First-principles data

Compound; System; Theory; Remark; Minimum C-Sr distance between adsorbate C and surface Sr [Å]; Minimum N-Sr distance between adsorbate N and surface Sr [Å]; Minimum H-Sr distance between adsorbate H and surface Sr [Å]; Minimum Hf-O distance between adsorbate Hf and surface O [Å]; Maximum change in Hf–N bond length upon adsorption [Å]; Maximum change in C–H bond length upon adsorption [Å]
Hf(NMe2)4 adsorbed on bare tetragonal SrTiO3(001), SrO-ended; coverage 0.83 per nm², intact; r2SCAN+rVV10; the real surface's reconstruction is left out; 3.03; 2.69; 2.56; 1.93; 0.204; -0.012